{"formula": "Hf0.5Zr0.5O2:Ca (Pca2₁, 3.12% cation-site substitution, 1.56% of O sites vacant for charge balance)", "case": "(111) film at 0% biaxial strain, one quasi-random Zr16Hf15CaO63 cell", "xc": "r2SCAN+rVV10", "remark": "not checked against measurements", "calculated VBM–CBM gap (counting any defect levels) [eV]": 3.96}
{"formula": "clean Ru(0001) surface", "case": "reaction [C5H6O2]H* + Ti(NMe2)4 → [C5H6O2]Ti(NMe2)3* + HNMe2 (Ti(NMe2)4 = tetrakis(dimethylamido)titanium) at a full inhibitor layer of acetylacetone (enol) (bound by Hacac → C5H7O2* + ½ H2; 2.5 per nm²), less one molecule per cell,, 1.57 nm² cell, gas at 10 Pa", "xc": "transition-state theory on optB88-vdW//r2SCAN+rVV10", "remark": "not checked against measurements; with estimated vibrations", "lg(r_net / s⁻¹) per site, competing pathways excluded, T = 150 °C": 4.2, "lg(r_net / s⁻¹) per site, competing pathways excluded, T = 250 °C": 4.1, "lg(r_net / s⁻¹) per site, competing pathways excluded, T = 350 °C": 3.0}
{"formula": "bare a-HfO2 surface", "case": "surface Hf atom (bonded to 5 O; 1.9 Å below the surface's top heavy atom; one of 3 alike)", "xc": "r2SCAN+rVV10", "remark": "one small patch, and a learned potential made the glass", "smallest bonded Hf–O distance [Å]": 1.91, "longest Hf–O bond [Å]": 2.19}
{"formula": "clean Si(001)-2×1 with one As atom just underneath the site", "case": "reaction PH3(g) → PH2* + H* (dissociative adsorption) at the two atoms of one dimer (bare Si and bare Si), 2.36 nm² cell", "xc": "r2SCAN+rVV10", "d(P–Si) at the TS (bond formed) [Å]": 2.28, "d(H–Si) at the TS (bond formed) [Å]": 2.00, "transition-state interatomic distance of the P–H bond broken in the reaction [Å]": 1.60, "lower bound on the imaginary mode frequency at the first-order saddle point [1/cm]": 928}
{"formula": "vitreous InGaZnO4", "case": "reaction Zn-O + HF → Zn-F + H-O of one molecule with one Zn-O bond, lowest found in a search over such bonds", "xc": "PBE0-D3(BJ) on r2SCAN+rVV10 geometries", "remark": "the same calculation in r2SCAN+rVV10 missed its lab check on reaction energies; a learned potential made the glass; the search is unsure in glasses with a metal; includes a lasting rearrangement of the glass", "energy of the product minus that of the free molecule plus the empty glass [eV]": -1.17}
{"formula": "the reaction CH3N* → CH3* + N* on Mo(110)", "xc": "RPBE//rev-vdW-DF2", "remark": "not checked against measurements", "Δ_rE for separately adsorbed species [eV]": -0.37}
{"formula": "the aqueous cleavage of the Si-F bond of Si(SiH3)3-F (a cluster model of silicon after a halogen's etch) by water", "case": "3 further explicit waters, in pure water, associative path", "xc": "r2SCAN-D4/SMD//B3LYP-D4", "remark": "this method missed its lab check; in ωB97M-V/SMD it lies below a neighboring minimum, so is no barrier from that side", "free energy of TS1 with respect to the isolated reactants at 25 °C (Si–O formation with 2 H transfers) [kJ mol⁻¹]": 62.0}
{"formula": "clean IrO2(110)", "case": "etch step CHF3(g) → CHF (on 1 O) + 2 F (each on 1 Ir) (CHF3 breaking its C-F bond), 1.20 nm² cell", "xc": "transition-state theory on RPBE//r2SCAN+rVV10", "remark": "not checked against measurements; a lower path may exist; a structure isn't fully relaxed", "log10(rate/s⁻¹) per free site, from the gas at 1 Torr and 25 °C": -20.0, "log10(rate/s⁻¹) per free site, from the gas at 1 Torr and 250 °C": -10.6, "log10(rate/s⁻¹) per free site, from the gas at 1 Torr and 600 °C": -5.5}
{"formula": "abstraction ScCl3(g) + SiH3(g) → ScCl2(g) + SiH3Cl(g)", "xc": "ωB97X-D3(BJ)", "distance between the Sc and Cl atoms of the reacting bond in the first reactant [Å]": 2.27, "first-reactant Mayer bond order for the Sc–Cl bond that undergoes reaction": 1.09, "q(Sc) (Hirshfeld, reactant 1) [e]": 0.70}
{"formula": "In-Ga-Zn oxide (amorphous, 5:1:6 metal atomic ratio)", "case": "Zn atom (bonded to 4 O at 1.93 to 2.01 Å) (the lower in coupling of 2 such), defect-free, quenched sample 1", "xc": "HSE06 on r2SCAN geometries", "remark": "such values missed their lab check; a learned potential made the glass", "⁶⁷Zn NMR quadrupolar coupling parameter C_Q [MHz]": -11.4}
{"formula": "monoclinic polymorph of ZrO2 (space group P21/c)", "case": "clamped to the polar phase's (101) plane at -1% biaxial strain, in its own lowest orientation", "xc": "DFT-PBEsol", "remark": "not checked against measurements; the monoclinic phase is strongly distorted", "shortest cell edge in the pseudocubic setting [Å]": 5.000, "second-longest pseudocubic lattice parameter [Å]": 5.184, "longest pseudocubic lattice parameter [Å]": 5.475}
{"formula": "Pt(111), with a quarter layer of O in fcc hollows (2×2)", "case": "band of the antisymmetric Pt-O stretch of O bonded to three Pt (8 modes per cell), 1.1 nm² cell", "xc": "rev-vdW-DF2", "mean bond distance of the stretching bonds [Å]": 2.036}
{"formula": "reaction Rh(EtCp)(CO)* → Rh(EtCp)* + CO* on Rh(111)", "xc": "rev-vdW-DF2", "remark": "this method missed its lab check", "E_TS − E_IS, with the adsorbed reactant as initial state [eV]": 0.11}
{"formula": "Al2O3 on (0001)-oriented Al0.25Ga0.75N", "case": "O atom (bonded to 3 Al at 1.85 to 1.90 Å; 2.4 Å from the defect's centre; 1.3 Å into the amorphous Al2O3 from the interface at the N face (000-1) of Al0.25Ga0.75N) at an O vacancy (charge +1; spin moment 1 μB; 3.2 Å into the amorphous Al2O3 from the interface at the N face (000-1) of Al0.25Ga0.75N) in a stack", "xc": "r2SCAN ΔSCF on HSE06 geometries", "remark": "atoms' shifts narrowly missed their lab check; one small model of the interface; the glass has partly ordered; the mean of any spin-split line", "O 1s chemical shift from the average binding energy in the bulk-like region of the amorphous Al2O3 in the absence of the defect [eV]": 0.84}
{"formula": "vitreous CaMgSi2O6", "case": "reaction Mg-O + H2O → Mg-OH + H-O of one molecule with one Mg-O bond, at one 1.97 Å bond picked as typical, with the attacked Mg bonded to 6 O, and the leaving O to 1 Si, 1 Mg and 1 Ca at angles of 101° and 129° to the bond", "xc": "transition-state theory on r2SCAN+rVV10", "remark": "not checked against measurements; a learned potential made the glass; other bonds change too; includes the molecule's move from another atom, where it may react more easily; the attacked bond doesn't fully break; no tunnelling or back reaction", "decadic logarithm of the kinetic prefactor in s⁻¹ with the zero-point vibrational term at 25 °C": 13.5, "decadic logarithm of the kinetic prefactor in s⁻¹ with the zero-point vibrational term at 400 °C": 13.4, "decadic logarithm of the kinetic prefactor in s⁻¹ with the zero-point vibrational term at 900 °C": 13.5}
{"formula": "In-Ga-Zn oxide (amorphous, 2:1:2 metal atomic ratio)", "case": "Ga atom (bonded to 5 O at 1.84 to 2.28 Å), defect-free, quenched sample 4", "xc": "DFT-r2SCAN", "remark": "such values missed their lab check; a learned potential made the glass", "nuclear quadrupole coupling constant C_Q of ⁷¹Ga [MHz]": -22.0, "EFG tensor asymmetry": 0.83}
{"formula": "3C-SiC", "sg": "F-43m", "case": "Fe on C's site, charge +1, 1 unpaired electron, Fe relaxed off the site, like an interstitial beside a vacancy, no free-carrier scattering, 1e20 defects/cm³", "xc": "r2SCAN + T-matrix and Boltzmann transport", "remark": "this method missed its lab check on dopants that give free carriers; the defect's scattering is probably a little low; leaves out scattering by the defect's spin or reorientation", "average phonon-defect scattering rate at 2 THz due to force-constant changes only [ns⁻¹]": 0.57, "average phonon-defect scattering rate at 3 THz due to force-constant changes only [ns⁻¹]": 4.0, "average phonon-defect scattering rate at 4 THz due to force-constant changes only [ns⁻¹]": 24, "average phonon-defect scattering rate at 6 THz due to force-constant changes only [ns⁻¹]": 240, "average phonon-defect scattering rate at 8 THz due to force-constant changes only [ns⁻¹]": 160, "average phonon-defect scattering rate at 12 THz due to force-constant changes only [ns⁻¹]": 140}
{"formula": "gaseous SiMe(OMe)", "case": "name: methoxo(methyl)silicon", "xc": "ωB97M-V//ωB97X-D3(BJ)", "Si 3p character of the orbital vacated on vertical ionization [%]": 38, "Si 3s character of the orbital vacated on vertical ionization [%]": 27, "C 2p character of the orbital vacated on vertical ionization [%]": 14, "O 2p character of the orbital vacated on vertical ionization [%]": 10, "H 1s character of the orbital vacated on vertical ionization [%]": 4, "vacated-MO fraction outside the free atoms' occupied AO shells (vertical ionization) [%]": 4}
{"formula": "monoclinic P21/c Hf0.5Zr0.5O2 with 9.38% cation-site Pb doping and 4.69% of O sites vacant for charge compensation", "case": "stress-free, one quasi-random Zr15Hf14Pb3O61 cell", "xc": "r2SCAN+rVV10", "mean Bader charge on Pb atoms [e]": 1.38, "mean Bader charge on Hf atoms [e]": 2.71, "mean Bader charge on Zr atoms [e]": 2.68, "mean Bader charge on O atoms [e]": -1.35}
{"formula": "As in place of N at the 180° domain wall on (21-30) in wurtzite AlN", "case": "an IDB* with a kink every 2½ cells, whose step moves those kinks, charge 0, one defect per 82 Å² of wall", "xc": "PBEsol on r2SCAN+rVV10 geometries", "remark": "not checked against measurements", "easier-direction activation barrier for a domain-wall step across the defect [eV]": 0.704, "barrier to the wall stepping through the defect in the less favorable direction [eV]": 0.725, "overall DW propagation barrier across the defect site (easier direction) [eV]": 1.141, "overall barrier to wall passage through the defect, higher-barrier direction [eV]": 1.187, "DW migration barrier, defect-free, same wall area [eV]": 0.940}
{"formula": "(Al, Ta) co-doped anatase TiO2 (1 Al_Ti + 1 Ta_Ti in 8 f.u.)", "case": "lowest arrangement found, stress-free, space group P-42m, the ideal anatase cell's axes a ≤ b, single domain at 0 K and fixed strain", "xc": "r2SCAN+rVV10 with PBEsol's Born charges and ε∞", "remark": "this method missed its lab check", "dielectric constant along b between fields of ±1 MV/cm": 42.8, "induced dielectric polarization P_ind (E ∥ b, 1 MV/cm) [μC/cm2]": 3.70, "energy-storage density W at E = 1 MV/cm (E ∥ b) [J/cm³]": 1.85}
{"formula": "CH3CH2I/Co(0001) adsorption system", "xc": "optB88-vdW//rev-vdW-DF2", "remark": "the same calculation in rev-vdW-DF2 missed its lab check on binding energies", "ΔG of adsorption at 200 °C and a pressure of 10 Pa, harmonic adsorbate model [eV]": 0.14, "ΔG of adsorption at 300 °C and a pressure of 10 Pa, harmonic adsorbate model [eV]": 0.38, "ΔG of adsorption at 400 °C and a pressure of 10 Pa, harmonic adsorbate model [eV]": 0.62}
{"formula": "isolated neutral Sc–Xe atom pair", "case": "lowest electronic state found, relative to the separate atoms", "xc": "scalar-relativistic MP2", "remark": "not checked against measurements", "potential energy of interaction with the atoms 2.6 Å apart [eV]": 0.965, "potential energy of interaction with the atoms 2.8 Å apart [eV]": 0.566, "potential energy of interaction with the atoms 3 Å apart [eV]": 0.345, "potential energy of interaction with the atoms 3.25 Å apart [eV]": 0.185, "potential energy of interaction with the atoms 3.5 Å apart [eV]": 0.088, "potential energy of interaction with the atoms 3.75 Å apart [eV]": 0.029}
{"formula": "amorphous In-Ga-Zn oxide (In:Ga:Zn = 2:1:1)", "case": "O atom (bonded to 1 In and 2 Ga; 2.80 Å from the defect) at an O vacancy holding one H (charge -1; as H on metal; the missing O was bonded to 1 Ga and 2 Zn; nearest metals Zn at 1.6 Å, Ga at 1.6 Å, Zn at 2.2 Å, Zn at 2.6 Å and In at 3.3 Å)", "xc": "DFT-r2SCAN", "remark": "such values missed their lab check; a learned potential made the glass; the structure isn't a minimum in HSE06; it may ionize in a larger cell; metals trap two of the electrons, and in HSE06 such forms are almost never as stable as charge +1", "¹⁷O quadrupole coupling constant (C_Q) [MHz]": 5.28, "EFG tensor asymmetry": 0.18}